DFT results

clean Mo(110), one impact of a neutral 5 eV F atom, normally incident, aimed 0.87 Å from a top-layer Mo atom and 0.84 Å from one 2.1 Å deep, substrate temperature 0 K, depths relative to the highest substrate atom, negative above it | r²SCAN molecular dynamics (remark: one trajectory, not a mean) | nearest-neighbor distance of the projectile at t = 1 fs 3.04 Å | nearest-neighbor distance of the projectile at t = 8 fs 2.43 Å | nearest-neighbor distance of the projectile at t = 14.5 fs 1.84 Å | nearest-neighbor distance of the projectile at t = 21 fs 1.46 Å | nearest-neighbor distance of the projectile at t = 23.7 fs 1.53 Å | nearest-neighbor distance of the projectile at t = 32.1 fs 1.94 Å
Si(100)-(2×1), with one H on each dimer atom, one impact of a neutral 5 eV H atom, incident along the normal, aimed at a point 0.1 Å from the highest Si atom, on a line that passes 0.58 Å from H 1.4 Å above the top and 0.10 Å from Si at the top, slab at 0 K, depths below the host's highest atom, negative above it | r²SCAN molecular dynamics (remark: one trajectory, not a mean) | nearest-neighbor distance of the projectile at t = 11.9 fs 1.15 Å | nearest-neighbor distance of the projectile at t = 14.9 fs 1.68 Å | nearest-neighbor distance of the projectile at t = 22 fs 1.38 Å | nearest-neighbor distance of the projectile at t = 29.4 fs 2.02 Å | nearest-neighbor distance of the projectile at t = 36.9 fs 2.55 Å | nearest-neighbor distance of the projectile at t = 44.8 fs 3.15 Å
structurally rearranged model of a-Si₃N₄ with F and NH species, one impact of a neutral 35 eV Ar atom, normal incidence, b(H) = 1.77 Å and b(N) = 1.30 Å, with H 0.7 Å above the top and N at it, Ts = 0 K, depth counted from the highest atom of the host, positive below | r²SCAN molecular dynamics (remark: one trajectory, not a mean; a learned potential made the glass) | nearest-neighbor distance of the projectile at t = 1 fs 3.04 Å | nearest-neighbor distance of the projectile at t = 6 fs 2.54 Å | nearest-neighbor distance of the projectile at t = 11 fs 2.15 Å | nearest-neighbor distance of the projectile at t = 16.3 fs 1.87 Å | nearest-neighbor distance of the projectile at t = 22.1 fs 1.88 Å | nearest-neighbor distance of the projectile at t = 29.1 fs 1.66 Å
bare MgO(100), one impact of a neutral 50 eV Ar atom, incident along the normal, aimed at a point 0.1 Å from the highest Mg atom, on a line that passes 0.10 Å from Mg at the top and 0.09 Å from O 2.1 Å below the top, slab at 0 K, depths below the host's highest atom, negative above it | r²SCAN molecular dynamics (remark: one trajectory, not a mean) | nearest-neighbor distance of the projectile at t = 28 fs 1.99 Å | nearest-neighbor distance of the projectile at t = 69.4 fs 2.42 Å | nearest-neighbor distance of the projectile at t = 112.9 fs 2.74 Å | nearest-neighbor distance of the projectile at t = 148.3 fs 2.68 Å | nearest-neighbor distance of the projectile at t = 165.2 fs 3.00 Å | nearest-neighbor distance of the projectile at t = 200.7 fs 4.21 Å
pristine (1̄11) facet of m-HfO₂, one impact of a neutral 25 eV Ar atom, angle of incidence 55° (normal = 0°), 1.80 Å from Hf 1.2 Å below the top and 1.58 Å from O 0.4 Å below the top, 0 K, depth below the topmost host atom, negative for positions above it | r²SCAN molecular dynamics (remark: one trajectory, not a mean) | nearest-neighbor distance of the projectile at t = 36.8 fs 2.02 Å | nearest-neighbor distance of the projectile at t = 43.3 fs 2.04 Å | nearest-neighbor distance of the projectile at t = 63.8 fs 1.69 Å | nearest-neighbor distance of the projectile at t = 89.1 fs 2.82 Å | nearest-neighbor distance of the projectile at t = 112.7 fs 3.32 Å | nearest-neighbor distance of the projectile at t = 147 fs 4.19 Å
Cl-terminated Si₀.₅Ge₀.₅(100)-(2×1) (one Cl per dimer atom), one impact of a neutral 50 eV Kr atom, normal incidence, b(Cl) = 0.53 Å and b(Ge) = 1.22 Å, with Cl 2.0 Å above the top and Ge at it, Ts = 0 K, depth counted from the highest atom of the host, positive below | r²SCAN molecular dynamics (remark: one trajectory, not a mean) | nearest-neighbor distance of the projectile at t = 0.8 fs 3.80 Å | nearest-neighbor distance of the projectile at t = 6.7 fs 3.18 Å | nearest-neighbor distance of the projectile at t = 12.6 fs 2.56 Å | nearest-neighbor distance of the projectile at t = 18.6 fs 1.99 Å | nearest-neighbor distance of the projectile at t = 25.3 fs 1.62 Å | nearest-neighbor distance of the projectile at t = 26.4 fs 1.61 Å
bare non-crystalline Al₂O₃, one impact of a neutral 35 eV Ar atom, incident normally, aim point 0.1 Å from the uppermost atom, O, path passing top-level O at 0.10 Å and Al 0.5 Å below the top at 1.49 Å, slab at 0 K, depth is distance below the host's highest atom, negative above it | r²SCAN molecular dynamics (remark: one trajectory, not a mean; a learned potential made the glass) | nearest-neighbor distance of the projectile at t = 1 fs 3.32 Å | nearest-neighbor distance of the projectile at t = 6 fs 2.67 Å | nearest-neighbor distance of the projectile at t = 11 fs 2.05 Å | nearest-neighbor distance of the projectile at t = 17.2 fs 1.52 Å | nearest-neighbor distance of the projectile at t = 19.5 fs 1.49 Å | nearest-neighbor distance of the projectile at t = 25.8 fs 1.87 Å
clean TiN(100) surface, one impact of a neutral 25 eV Kr atom, normal incidence, aimed 0.1 Å from the highest Ti atom, along a line passing 0.10 Å from Ti 0.2 Å below the top and 0.10 Å from N 2.2 Å below the top, slab at 0 K, depths measured down from the host's highest atom, negative above it | r²SCAN molecular dynamics (remark: one trajectory, not a mean) | nearest-neighbor distance of the projectile at t = 1.3 fs 4.38 Å | nearest-neighbor distance of the projectile at t = 9.8 fs 3.73 Å | nearest-neighbor distance of the projectile at t = 18.4 fs 3.08 Å | nearest-neighbor distance of the projectile at t = 27 fs 2.43 Å | nearest-neighbor distance of the projectile at t = 36.1 fs 1.84 Å | nearest-neighbor distance of the projectile at t = 40.5 fs 1.72 Å
clean Cu(111), one impact of a neutral 25 eV O atom, incident at 90° to the surface plane, undeflected path 0.71 Å from one Cu and 1.90 Å from a second, both in the topmost layer, target temperature 0 K, depth increasing inward from the highest host atom | r²SCAN molecular dynamics (remark: one trajectory, not a mean) | nearest-neighbor distance of the projectile at t = 0.5 fs 2.90 Å | nearest-neighbor distance of the projectile at t = 4.1 fs 2.29 Å | nearest-neighbor distance of the projectile at t = 7.6 fs 1.70 Å | nearest-neighbor distance of the projectile at t = 11.3 fs 1.19 Å | nearest-neighbor distance of the projectile at t = 12.6 fs 1.15 Å | nearest-neighbor distance of the projectile at t = 16.1 fs 1.52 Å